| crystal | symmetry | theory | result |
|---|---|---|---|
| Sc2IrAu | P4/mmm | DFT (r2SCAN) | Sc 3d partial density of states at the Fermi level per eV per Sc atom 0.47; Ir 5d partial density of states at the Fermi level per eV per Ir atom 0.23; Au 5d partial density of states at the Fermi level per eV per Au atom 0.11 |
| Ni8Ga2B | #71 | DFT (r2SCAN) | Ni 3d partial density of states at the Fermi level per eV per Ni atom 0.65; Ga 4s partial density of states at the Fermi level per eV per Ga atom 0.045; Ga 4p partial density of states at the Fermi level per eV per Ga atom 0.22; B 2p partial density of states at the Fermi level per eV per B atom 0.26 |
| Cu5Au6Al | #10 | DFT (r2SCAN) | Cu 3d partial density of states at the Fermi level per eV per Cu atom 0.10; Au 5d partial density of states at the Fermi level per eV per Au atom 0.085; Al 3p partial density of states at the Fermi level per eV per Al atom 0.41 |
| Mg5Ni6Sn | Cmmm | DFT (r2SCAN) | Ni 3d partial density of states at the Fermi level per eV per Ni atom 0.74; Sn 5s partial density of states at the Fermi level per eV per Sn atom 0.052; Sn 5p partial density of states at the Fermi level per eV per Sn atom 0.50 |
| Ti6Co2Pt | Immm | DFT (r2SCAN) | Ti 3d partial density of states at the Fermi level per eV per Ti atom 0.99; Co 3d partial density of states at the Fermi level per eV per Co atom 0.39; Pt 5d partial density of states at the Fermi level per eV per Pt atom 0.13 |
| Tl3Ce3ScS8 | #166 | r2SCAN+rVV10 | Tl 6s partial density of states at the Fermi level per eV per Tl atom 0.004; Tl 6p partial density of states at the Fermi level per eV per Tl atom 0.007; Ce 5d partial density of states at the Fermi level per eV per Ce atom 0.012; Ce 4f partial density of states at the Fermi level per eV per Ce atom 4.90; Sc 3d partial density of states at the Fermi level per eV per Sc atom 0.006; S 3p partial density of states at the Fermi level per eV per S atom 0.007 |
| Ta3MoS8 | #8 | r2SCAN+rVV10 | Ta 5d partial density of states at the Fermi level per eV per Ta atom 0.43; Mo 4d partial density of states at the Fermi level per eV per Mo atom 0.75; S 3p partial density of states at the Fermi level per eV per S atom 0.074 |
| MgCuAl2 | #63 | DFT (r2SCAN) | Cu 3d partial density of states at the Fermi level per eV per Cu atom 0.051; Al 3p partial density of states at the Fermi level per eV per Al atom 0.30 |
| Y3Sc4S8 | C2/m | DFT (r2SCAN) | Y 4d partial density of states at the Fermi level per eV per Y atom 0.48; Sc 3d partial density of states at the Fermi level per eV per Sc atom 0.88; S 3p partial density of states at the Fermi level per eV per S atom 0.058 |
| Mg2Ag7 | #63 | DFT (r2SCAN) | Ag 4d partial density of states at the Fermi level per eV per Ag atom 0.030 |
| Ti5Sb3S | #193 | DFT (r2SCAN) | Ti 3d partial density of states at the Fermi level per eV per Ti atom 1.02; Sb 5s partial density of states at the Fermi level per eV per Sb atom 0.010; Sb 5p partial density of states at the Fermi level per eV per Sb atom 0.080; S 3p partial density of states at the Fermi level per eV per S atom 0.091 |
| YCoAs2 | #129 | DFT (r2SCAN) | Y 4d partial density of states at the Fermi level per eV per Y atom 0.55; Co 3d partial density of states at the Fermi level per eV per Co atom 0.81; As 4s partial density of states at the Fermi level per eV per As atom 0.027; As 4p partial density of states at the Fermi level per eV per As atom 0.30 |
| Pd8Au2Ge | #12 | DFT (r2SCAN) | Pd 4d partial density of states at the Fermi level per eV per Pd atom 0.69; Au 5d partial density of states at the Fermi level per eV per Au atom 0.17; Ge 4s partial density of states at the Fermi level per eV per Ge atom 0.072; Ge 4p partial density of states at the Fermi level per eV per Ge atom 0.16 |
| Sr2IrZn | R3m | r2SCAN+rVV10 | Sr 4d partial density of states at the Fermi level per eV per Sr atom 0.71; Ir 5d partial density of states at the Fermi level per eV per Ir atom 0.69; Zn 3d partial density of states at the Fermi level per eV per Zn atom 0.026 |
| La8As3NTe4 | #166 | r2SCAN+rVV10 | Te 5p partial density of states at the Fermi level per eV per Te atom 0.068 |
| ScSn2 | #65 | DFT (r2SCAN) | Sc 3d partial density of states at the Fermi level per eV per Sc atom 0.54; Sn 5s partial density of states at the Fermi level per eV per Sn atom 0.036; Sn 5p partial density of states at the Fermi level per eV per Sn atom 0.25 |